Computed values

When ZrSiC2 (space group P3m1, trigonal) is calculated with MACE-MPA-0 (machine-learned potential), the volume is 13.4 Å³/atom. When hexagonal close-packed Y (+0.75% isotropic strain within the (11-20) plane) is calculated with r2SCAN meta-GGA, the electron-phonon coupling constant λ is 0.715 and the electrons' mean free path at 300 K is 1.927 nm. In experiments on unstrained Y (α, P63/mmc), the electron–phonon coupling constant is 0.3. When Cu2MoRu (space group P4/mmm) is calculated with DFT (PBE), the computed band gap is 0.00 eV. When HfZrN2 (space group P-6m2, hexagonal) is calculated with DFT (PBEsol) (remark: doubtful), the mean Fermi velocity is 4.767 10⁵ m/s.